crystal, space group, case, method, remark, enthalpy of formation [eV/atom], measured
SrPt2As2, P4/nmm, -, WC, doubtful: it includes the strain energy of another functional's geometry, -0.76, -
magnesium zinc oxide (Mg₅Zn₂O₇), "I4/mmm, No. 139", -, PBEsol, doubtful: it includes the strain energy of another functional's geometry, -2.49, -
Pb2In2O5, Ima2, -, r2SCAN, -, -1.46, -
Al₃CuS₃Te₂, "P-62m, No. 189", -, PET-OMAD-S (machine-learned potential), -, -0.40, -
In₃P₂As, "Cm, No. 8", Cm order with 50% unlike pairs, PBEsol, -, -0.20, -
B₂NSb, "P-6m2, No. 187", -, rev-vdW-DF2, -, 1.55, -
wurtzite gallium(III) arsenide, "P6₃mc, No. 186", -, RPBE, -, -0.37, "GaAs (F-43m): formation enthalpy -17 kcal/mol, or -0.369 eV/atom (298 K)"
CaMgOS, "Cm, No. 8", -, PBEsol, -, -2.20, -
indium gallium aluminum selenide (In₂GaAlSe₆), "R3, No. 146", -, PBEsol, -, -0.53, -
cadmium manganese selenide (CdMnSe₂), "P3m1, No. 156", -, PBE, -, -0.50, -
lanthanum platinum oxide (La₂PtO₄), "I4/mmm, No. 139", -, PBE, doubtful: it includes the strain energy of another functional's geometry, -2.54, -
Al3B5As8, P3m1, -, PBE+D3(BJ), -, 0.22, -
tungsten molybdenum oxide (W₂MoO₉), "Cmmm, No. 65", -, WC, -, -2.19, -
Cr₂OSI₂, "Pmm2, No. 25", -, PBEsol, doubtful: it includes the strain energy of another functional's geometry, -0.87, -
ordered In₀.₃₇₅Al₀.₆₂₅As, "P3m1, No. 156", -, PBEsol, -, -0.32, -
silicon dioxide, "I-4, No. 82", -, PBE, -, -2.77, "SiO2 (α quartz, P3121): formation enthalpy -911 kJ/mol (298.15 K)"
titanium cobalt ruthenium silicide (TiCoRu₃Si₁₀), "R3m, No. 160", -, PET-OMat-S (machine-learned potential), -, -0.32, -
aluminum niobium carbide (AlNbC₂), "P3m1, No. 156", -, rSCAN, doubtful: it includes the strain energy of another functional's geometry, -0.09, -
indium manganese nickel oxide (In₃MnNi₂O₉), "Cmcm, No. 63", -, PBE+U, -, -1.62, -
GeSi₂O₆, "C222, No. 21", -, r2SCAN, doubtful: it includes the strain energy of another functional's geometry, -2.59, -
lead tin niobium oxide (Pb₃SnNb₂O₉), "P-3m1, No. 164", -, PBEsol, -, -1.85, -
InGaAsBi, P3m1, -, PBE, -, -0.02, -
BaPbGe₂O₆, "P4/mmm, No. 123", -, PBE, -, -1.68, -
rutile MgF2, P42/mnm, -, PW91, doubtful: it includes the strain energy of another functional's geometry, -3.56, formation enthalpy -1124 kJ/mol (rutile)